Simulation summary

| crystal | space group | case | method | remark | result |
|---|---|---|---|---|---|
| Rh-site Cr at the [11̄0] symmetric tilt Σ3 (111) grain boundary in CsCl-type RhAl | - | segregation site: most compressed Rh, boundary area per solute atom = 0.61 nm² | r²SCAN | not checked against measurements | ΔE_seg from a substitutional site in bulk RhAl (negative = attractive) -0.19 eV |
| pristine Mo(110) slab | - | band of the C-H stretch of CH3 bonded to N (the lower in wavenumber of 2 such; 2 modes per cell) at the reacting site before the step NMe2* → NMe* + CH3* (earlier: NMe2 is adsorbed alone), A_cell = 1.1 nm² | PBEsol | such values missed their lab check in r2SCAN+rVV10 | mean harmonic wavenumber weighted by IR intensity 2746 1/cm |
| a Ga dangling bond (backed by two As and one O) near the interface of Al2O3 on Ga-terminated GaAs(001) | - | 0.8 Å into the GaAs from interface 1, the upper cation-terminated (001) face of GaAs against Al2O3, total charge 0, reaction: among the atoms of Ga-H + HF, a step that breaks Ga-H, Al-O, Al-O, O-Al and F-H and forms Ga-O, O-Al, O-Al, Al-F, Al-F, Al-O, Al-O and H-H | RPBE | one path at one site in one model; a more direct path may be much lower; the products have a lower arrangement; not checked against measurements | energy of the transition state relative to the final state 1.25 eV |
| product-complex minimum on the gas-phase potential energy surface for the protolysis SiF(OCH₃)₃ + CH₃OH → Si(OCH₃)₄ + HF | - | spin multiplicity 1 | ωB97M-V//ωB97X-D3(BJ) | not checked against measurements | enthalpy at 298 K with respect to the infinitely separated reactants -1.0 kJ mol⁻¹ |
| β-gallium oxide | C2/m, no. 12 | nitrogen-for-oxygen substitution paired with a vacancy on the oxygen sublattice, O sites: CN = 4 to Ga, d_avg = 2.01 Å, and CN = 3 to Ga, d_avg = 1.87 Å, M = 1 μB (q = 0), 0 μB (q = -1), metastable at q = 0 | HISS | one charge is never the lowest (negative U); the host also self-traps holes; such barriers missed their lab check, and real ones can be far lower | E_b (Marcus), hole capture, q = -1 0.38 eV |
| polar Pca2_1 Hf₀.₅Zr₀.₅O₂(001) slab between the Ti faces of two TiN(111) electrodes shorted together | - | 8 cation planes thick, ordered alloy, rock-salt TiN strained to the film, abrupt single-domain model, polarization relative to cubic fluorite, 1/2 O removed per outermost cation at the top interface, polarized away from the top interface | r2SCAN+rVV10 | not checked against measurements; the film became distorted at an interface | electric field across the film thickness (negative when opposing the polarisation) -4.0 MV/cm |
| insertion reaction AlH(CH₃)₂ + SiHCl → AlH(SiHClCH₃)(CH₃) in the gas phase | - | - | collision theory for hard spheres 5 Å across | not checked against measurements; no saddle was found, and the real rate may be far lower; may be far slower at low pressure | log10 rate constant (upper bound, cm3 molecule-1 s-1, 100 °C, high-P limit) -9.4; log10 rate constant (upper bound, cm3 molecule-1 s-1, 200 °C, high-P limit) -9.3; log10 rate constant (upper bound, cm3 molecule-1 s-1, 300 °C, high-P limit) -9.3; log10 rate constant (upper bound, cm3 molecule-1 s-1, 400 °C, high-P limit) -9.3 |
| magnesium oxide | - | Crᵢ migration, path: the lowest for long-range travel, charge +1 | HSE06 | the supercell may bias an open shell's anisotropy; not checked against measurements | strain derivative of the migration barrier for biaxial strain in the (001) plane (tensile positive), minimum over orientations -294 meV/%; maximum ∂E_m/∂ε_biax over orientations, (001) plane, tensile strain positive 135 meV/%; (∂E_m/∂ε)_min over orientations, uniaxial stress along [110], tension positive -170 meV/%; largest (most positive) strain coefficient of the migration energy among orientations, under uniaxial tension along [110] 64 meV/% |
| PtAl | P2₁3, no. 198 | suspended 2.1 nm diameter [100]-oriented nanowire, modeled as a periodic Al₅₈Pt₅₈ cell of 116 atoms | r²SCAN | - | mean bond-length relaxation (d_relaxed − d_ideal)/d_ideal from the ideal cut -0.7 %; maximum wire width measured from nucleus to nucleus 20.3 angstrom |
| gallium nitride | - | boron-for-gallium substitution paired with a manganese-for-gallium substitution, +1 charge state, S = 3/2, symmetry close to C1 | DD-PBE0 on HSE06 geometries | - | summed spin population Σρ(B) 0.02 electrons; summed spin population Σρ(Ga) 0.09 electrons; summed spin population Σρ(Mn) 3.04 electrons; summed spin population Σρ(N) -0.15 electrons |
| platinum dialuminide | Fm3̄m, no. 225 | Bᵢ migration, resting state: B_Pt + kicked-out Pt | PBEsol + harmonic transition-state theory on rescaled r2SCAN geometries and vibrations | not checked against measurements; the lowest interstitial has a host atom off its site, which may take a high barrier to reach; in the undisturbed crystal it would dissolve less, bind to vacancies much more strongly and perhaps move faster; reaching this path from the most stable site may cost more | log₁₀ D (D in m²/s) at 100 °C -27.6; log₁₀ D (D in m²/s) at 400 °C -18.2; log₁₀ D (D in m²/s) at 800 °C -13.9; Arrhenius activation energy E_a of diffusion at 400 °C 1.56 eV; log10 of the diffusion pre-exponential factor D_0 (m²/s) at 400 °C -6.5 |
| HfO₂ (polar orthorhombic Pca2₁) doped with Gd on 6.25% of the cation sublattice and charge-balanced by vacancies on 1.56% of O sites | - | epitaxially strained to the (001) plane of the polar phase at +2% biaxial strain, in its own lowest-energy orientation, single Hf₃₀Gd₂O₆₃ SQS | LDA | not checked against measurements | shortest pseudocubic lattice parameter 4.933 angstrom; second-longest pseudocubic lattice parameter 5.095 angstrom; pseudocubic long-axis length 5.303 angstrom |
| pristine aluminum (111) substrate | - | surface Al atom (bonded to 6 Al, and to N of the adsorbate; 0.5 Å above the adsorbate-free surface's top heavy atom) beside intact adsorbed SiH3(NMe2), surface coverage 0.91 nm⁻² | RPBE ΔSCF on r2SCAN+rVV10 geometries | its lab check passed, but had no case like this | binding energy of the Al 2p3/2 photoemission line (zero at the Fermi level, calibrated using one measured line) 73.12 eV; ΔBE(Al 2p3/2) vs. the substrate peak 0.48 eV |
| In-Ga-O in the amorphous phase (In:Ga at. ratio 2:1) | - | O atom (neighbours In at 2.05 Å (which has 6 O), In at 2.08 Å (6 O), In at 2.15 Å (6 O)), pristine, quenched model 6, 1 eV broadening, energies calibrated against the measured ZnO peak | LAK with a full core hole on r2SCAN geometries | not checked against measurements; a learned potential made the glass | X-ray absorption cross-section σ at O K-edge peak 1 of 3 0.98 Mb; peak absorption cross section at the oxygen K edge (2nd peak out of 3) 0.73 Mb; O K-edge XAS peak height (absolute cross section, 3rd of 3 peaks) 0.75 Mb |
| cubic boron nitride | - | interstitial zinc, chemical potentials referenced to the elemental phases | HSE06 | a lower state may be missing; the guest may have taken a host atom's site; not converged with the cell's size; not checked against measurements | energy of defect formation with the Fermi level at the gap centre 14.19 eV; favored charge state for the Fermi level at the gap center 0.00 e |
| pristine (001) facet of C54-type TiSi₂ | - | C atom (bonded to 2 H, N and C; one of 6 alike) of intact adsorbed Ta(NtBu)(NEt2)3, surface coverage 0.64 nm⁻² | r2SCAN on r2SCAN+rVV10 geometries | the thin slab distorts; the surface is metastable, as it has a lower form; partly dissociated, with a bond stretched by over 18%; at best metastable, as a reacted form is lower; a bond of the surface opens | initial-state Bader charge of C (no core hole) 0.34 e; Bader atomic charge q(C) in the core-hole final state, hole charge counted -0.76 e; change in adsorbate Bader electron population from the ground state to the core-hole state (overestimates electron transfer) 0.55; spread of initial-state C 1s binding-energy shifts over like sites (maximum minus minimum) 0.24 eV |
| dicobalt hexacarbonyl tert-butylacetylene adsorbed on bare In0.5Ga0.5As(110) | - | coverage 0.51 per nm², intact | RPBE-D3//r2SCAN+rVV10 | the same calculation in r2SCAN+rVV10 missed its lab check; the alloy is an ordered stand-in | E_ad (negative values indicate attraction to the surface) -0.61 eV |
| rhombohedral BaTiO3 | R3m | K on Ti's site, with the pure elements as reservoirs | r2SCAN with HSE06 band edges | not checked against measurements | energy of defect formation with the Fermi level at the gap centre 9.00 eV; favored charge state for the Fermi level at the gap center -3 e |
| aluminum nitride | - | hafnium-for-aluminum substitution paired with a magnesium-for-aluminum substitution, ground-state structure at each charge state q | HSE06 | not checked against measurements | change in defect formation energy at -1.5% volumetric strain under hydrostatic deformation, charge state +1, Fermi level at the VBM 262 meV; change in defect formation energy at +1.5% volumetric strain under hydrostatic deformation, charge state +1, Fermi level at the VBM -256 meV; formation energy at -2% (001) biaxial strain relative to the unstrained crystal, charge state +1, Fermi level at the valence band maximum 556 meV; formation energy at +2% (001) biaxial strain relative to the unstrained crystal, charge state +1, Fermi level at the valence band maximum -569 meV; change in defect formation energy at -1% strain under uniaxial stress along [100] for charge state +1, most favorable orientation, Fermi level at the VBM 93 meV; change in defect formation energy at +1% strain under uniaxial stress along [100] for charge state +1, most favorable orientation, Fermi level at the VBM -102 meV |
| Ta2AlC | P63/mmc | Ni migration by the vacancy mechanism, on Al's site, paired with a vacancy of Al | optB86b-vdW on r2SCAN geometries | not checked against measurements | vacancy–solute binding energy, positive for attraction -0.14 eV |
| extra titanium atom in CH₂-bridged organosilicate glass (SiCOH) with a CH₂ bridge fraction of 0.25 | - | total charge +3, E_F halfway between the band edges, sample mean over cells with the metal at each cell's lowest-energy site | DD-PBE0 on r2SCAN geometries | not checked against measurements; the glass is a bond-switching model | solution energy relative to a free Ti atom 0.62 eV |
| breaking of the Ge-Si bond in a cluster model of SiGe, GeH₂(SiH₃)-SiH₃, on reaction with OH⁻ in the aqueous phase | - | reactants plus 6 explicit H2O, etchant conc. 1 M, direct non-adduct route | LC-ωPBE-D3(BJ)/SMD//B3LYP-D4 | this method missed its lab check; the change with temperature is unreliable; ωB97M-V's barriers for Ge and SiGe are far above those from measured etch rates | lg(k/s⁻¹) per bond from Eyring theory at 80 °C and c(etchant) = 1 mol/L -7.8 |
| zirconium diboride | P6/mmm, no. 191 | lithium-for-zirconium substitution, chemical potentials bounded by the elemental phases or spontaneous vacancy formation, competing compounds not considered | optB86b-vdW on r2SCAN geometries | not checked against measurements; may not be converged with the cell's size | dissolution energy of Li from bulk Li (Zr-rich) 3.07 eV; dissolution energy of Li from bulk Li (B-rich) -0.09 eV |
| a single Ag adatom at a B step (with a triangular microfacet) of Hf(0001) | - | - | transition-state theory on RPBE with PBEsol's prefactor | the same calculation in r2SCAN+rVV10 missed its lab check on barriers | k_edge per path for hopping along the step foot (T = 25 °C) 5.1e+06 s⁻¹; k_edge per path for hopping along the step foot (T = 100 °C) 6e+07 s⁻¹; k_edge per path for hopping along the step foot (T = 250 °C) 9.9e+08 s⁻¹; k_edge per path for hopping along the step foot (T = 400 °C) 4.7e+09 s⁻¹ |
| In-Ga-O in the amorphous phase (In:Ga at. ratio 1:5) | - | Ga atom (bonded to 4 O; 3.74 Å from the defect) at an O vacancy holding two H (charge +2; as one H on metal and a hydroxyl; the missing O was bonded to 3 Ga; nearest metals Ga at 1.9 Å, Ga at 1.9 Å, Ga at 3.1 Å, Ga at 3.8 Å and Ga at 3.9 Å) | r²SCAN | not checked against measurements; a learned potential made the glass; without the cell's charged background, about 0.2 eV higher per unit of positive charge; with the core hole its sign may differ | Ga 1s binding energy shift in the initial-state approximation, relative to the Ga mean in the pristine film 0.24 eV; Ga 1s binding energy shift without final-state effects, relative to the same atom in the absence of the defect 0.28 eV |
| silicon carbodiimide nitride | Aea2, no. 41 | iron-for-silicon substitution | HSE06 | this method missed its lab check on levels | E_ZPL (hole capture, initial charge -2) 3.84 eV; E_rel (h⁺ capture at q = -2) 0.71 eV; average phonon energy for hole capture in charge state -2 110 meV; lower limit on the Huang–Rhys factor for hole capture by a center of charge -2 6.5; classical energy barrier for hole capture by multiphonon emission at charge -2 3.45 eV; emission peak energy for radiative hole capture in charge state -2 3.13 eV |
| bare Ge(100), with buckled dimers (p(2×2)) | - | reaction NH3 → NH2* + H* (dissociative adsorption), 1.28 nm² cell | HSE06-D3(BJ)//r2SCAN+rVV10 | not checked against measurements | adsorption energy before reaction (negative if bound) -1.19 eV; reaction energy ΔE, separated reactants → product -0.70 eV; best-site reaction energy, separated reactants to product (best of the sites found) -0.97 eV |
| HZO | Pc, no. 7 | magnesium-for-hafnium substitution paired with a vacancy on the oxygen sublattice, polar orthorhombic phase, Hf and Zr in alternate (001) planes, charge -1, spin 1/2, on the O site with 2 Hf and 1 Zr at a mean 2.11 Å, about C1 symmetry, nucleus: O with 1 Hf at 2.01 Å, 1 Zr at 2.10 Å and 1 Mg at 2.12 Å, 3.14 Å from the atom with the most spin | HSE06 | - | isotropic ¹⁷O hyperfine constant A_iso -22.2 MHz; anisotropic ¹⁷O hyperfine coupling constant b (A∥ = a + 2b) -2.97 MHz; ¹⁷O quadrupolar coupling constant C_Q 0.89 MHz; asymmetry parameter of the electric-field-gradient (EFG) tensor 0.88; Voronoi spin population of the atom 0.041 electrons; s contribution to the site's PAW-sphere spin magnetisation 0.003 electrons |
| cleavage of the Si–N bond by H₃PO₄ in water for the SiF₃-N(CH₃)₂ cluster model of SiCN | - | explicit solvation by 3 further H2O, 1 mol dm⁻³ etchant, by an associative mechanism | PBE0-D3(BJ)/SMD//B3LYP-D4 | this method missed its lab check; in ωB97M-V/SMD it lies below a neighboring minimum, so is no barrier from that side | free energy of the third activated complex (H transfer) relative to the sum of the individual reactant free energies at 25 °C -58.9 kJ mol⁻¹ |
| amorphous Ga-Zn oxide (Ga:Zn = 1:2) | - | Zn atom (bonded to 3 O; 2.56 Å from the defect) at interstitial H (charge -1; as a hydroxyl; nearest metals Ga at 2.4 Å, Zn at 2.4 Å, Zn at 2.5 Å, Zn at 2.6 Å and Zn at 2.7 Å) | HSE06 on r2SCAN geometries | such values missed their lab check; a learned potential made the glass; metals trap two of the electrons, and in HSE06 such forms are almost never as stable as charge +1 | C_Q (e²qQ/h) of ⁶⁷Zn -13.5 MHz |
| slab model of the monoclinic ZrO₂ (1̄11) surface (P21/c, free-standing, 6 cation layers) | - | with 2 H2O taken up on each face, doped with 1 Si for Zr per 44 Å² cell, dopants in the middle layers | r2SCAN+rVV10 | not checked against measurements | Si incorporation energy with uptake of α-cristobalite SiO2 and release of monoclinic ZrO₂ 2.063 eV per Si |
| pristine (111) facet of Ir | - | ordered monolayer of the alkyne C12H5F17 (R-C≡CH → RCC* + ½ H2, R = 1H,1H,2H,2H-perfluorodecyl) | rev-vdW-DF2 | this kind of calculation missed its lab check | most favourable monolayer density in terms of energy per molecule (of 2.24, 2.62 and 3.14) 2.62 molecules/nm² |